r2SCAN gives CoIr2Pd3 [R32] a N(E) within ~0.2 eV of E_F of 1.146 states/eV per atom, a spin polarization around the Fermi energy of -4.05 % and a largest local spin magnetic moment μ_spin of 2.164 Bohr magnetons.
HSE06 predicts that CoWSb2 [P63/mmc] (remark: doubtful) has a N(E) within ~0.2 eV of E_F of 0.353 states/eV per atom.
r2SCAN predicts that Ir7Al3 [C2/m] (on the lattice of Pt7Al3) has a N(E) within ~0.2 eV of E_F of 0.623 states/eV per atom.
r2SCAN+D3(BJ) gives GeSiC [Ima2] (under an applied pressure of 3 GPa) a N(E) within ~0.2 eV of E_F of 0.353 states/eV per atom.
BEEF-vdW predicts that MnPt4Cd3 [Pmmm] (on the lattice of MnPt4Zn3) has a N(E) within ~0.2 eV of E_F of 0.244 states/eV per atom, a spin polarization around the Fermi energy of -14.92 % and a largest local spin magnetic moment μ_spin of 3.790 Bohr magnetons.
optB88-vdW predicts that CuZnGaO3 [P3m1] has a N(E) within ~0.2 eV of E_F of 0.772 states/eV per atom.
PBEsol gives Sn2Hg2SeTe3 [Cmmm] a N(E) within ~0.2 eV of E_F of 0.351 states/eV per atom.
HSE06 predicts that In2Al2PAs3 [Cmmm] (at 4 GPa) has a N(E) within ~0.2 eV of E_F of 0.363 states/eV per atom.
WC gives Zr5Rh4Co [P4/mmm] a N(E) within ~0.2 eV of E_F of 0.955 states/eV per atom.
HSE06 gives WSn4C5 [P3m1] a N(E) within ~0.2 eV of E_F of 0.124 states/eV per atom.
LDA predicts that Ag2CuAl3 [P3m1] (remark: doubtful) has a N(E) within ~0.2 eV of E_F of 0.254 states/eV per atom.
r2SCAN gives CrCdO2 [R-3m] a N(E) within ~0.2 eV of E_F of 0.348 states/eV per atom, an average Fermi velocity of 3.758 10⁵ m/s, a spin polarization around the Fermi energy of 63.68 % and a largest local spin magnetic moment μ_spin of 2.684 Bohr magnetons.
WC gives Cs2CrBr6 [Fm-3m] (under uniaxial strain of +3% in the [110] direction) a N(E) within ~0.2 eV of E_F of 1.304 states/eV per atom, a spin polarization around the Fermi energy of 62.34 % and a largest local spin magnetic moment μ_spin of 2.327 Bohr magnetons.
SCAN predicts that In2Te [P63/mmc] (same cell size and shape as In2Se) has a N(E) within ~0.2 eV of E_F of 0.401 states/eV per atom.
r2SCAN gives TiZnPb2 [P4/mmm] a N(E) within ~0.2 eV of E_F of 0.592 states/eV per atom, a Hill-averaged shear modulus G_H of 17.69 GPa, a Hill-averaged Young's modulus of 48.93 GPa, a single-crystal elastic constant C11 of 100.7 GPa, a single-crystal elastic constant C12 of 47.26 GPa and a single-crystal elastic constant C13 of 53.09 GPa.
r2SCAN predicts that IrSn2 [Fm-3m] has a N(E) within ~0.2 eV of E_F of 0.414 states/eV per atom and an average Fermi velocity of 8.017 10⁵ m/s.
vdW-DF2 predicts that Hf2VS2Se4 [Cm] ((001) biaxial strain, ε = +1%) (remark: doubtful: the result may owe much to the strain of another method's geometry) has a N(E) within ~0.2 eV of E_F of 0.492 states/eV per atom.
OFR2 predicts that HfAg3 [P4/nmm] has a N(E) within ~0.2 eV of E_F of 0.435 states/eV per atom.
HSE06 gives HfN [P63/mmc] (started as P63/mmc) a N(E) within ~0.2 eV of E_F of 0.203 states/eV per atom.
PBEsol gives Zr5B4 [R-3m] a N(E) within ~0.2 eV of E_F of 0.701 states/eV per atom.
r2SCAN gives Ca2IrZnC [P4/mmm] (at 10 GPa) a N(E) within ~0.2 eV of E_F of 0.425 states/eV per atom.
r2SCAN gives Sr2Pd4As3 [I-4m2] ((001) biaxial strain, ε = +1%) a N(E) within ~0.2 eV of E_F of 0.369 states/eV per atom, a ΔE vs. the undeformed cell of 1.494 meV per atom and a ⟨σ_∥⟩ (tension positive) of 1.361 GPa.
r2SCAN predicts that Cu4AgAl5 [P4/mmm] (under uniaxial strain of +1.2% in the [110] direction) has a N(E) within ~0.2 eV of E_F of 0.285 states/eV per atom.
LDA predicts that Ni7Zn3 [C2/m] has a N(E) within ~0.2 eV of E_F of 1.042 states/eV per atom, a spin polarization around the Fermi energy of -27.82 % and a largest local spin magnetic moment μ_spin of 0.263 Bohr magnetons.